Formula, Space group, Method, Optical constant k of the film at 248 nm, n_film(248 nm)
BaMnS2, Pnma, "r2SCAN with the gap of HSE06, with independent particles", 1.01, 2.25
kagome FeGe, -, "r2SCAN, with independent particles", 2.67, 2.32
Aurivillius-phase SrBi2Ta2O9, Cmc21, "r2SCAN with the gap of HSE06, with independent particles", 0.21, 3.00
CaHf3N4, C2/m, "r2SCAN, with independent particles", 0.93, 2.39
Li5Cu2Ni3O10, P-1, "r2SCAN with the gap of HSE06, with independent particles", 1.53, 1.72
orthorhombic perovskite NdCoO3, -, "r2SCAN with the gap of HSE06, with independent particles", 0.92, 2.25
Mg2Pd4AlSn, R-3m, "r2SCAN, with independent particles", 1.95, 1.67
Cr3Si-type V3As, -, "r2SCAN, with independent particles", 2.36, 2.03
Ruddlesden-Popper Sr2FeO4, -, "r2SCAN, with independent particles", 0.34, 1.69
Fe3CoGa, R-3m, "r2SCAN, with independent particles", 2.01, 1.60
La2ZnRhO6, P21/c, "r2SCAN with the gap of HSE06, with independent particles", 0.61, 2.94
Fe4Ti2O9, Cc, "r2SCAN+U with the gap of HSE06, with independent particles", 1.06, 2.52
MgTi2Te4, C2/m, "r2SCAN, with independent particles", 1.74, 2.08
InSb4Te7, P-3m1, "r2SCAN+rVV10, with independent particles", 1.85, 0.79
fingerite (Cu11V6O26), -, "r2SCAN+U with the gap of HSE06, with independent particles", 0.75, 2.70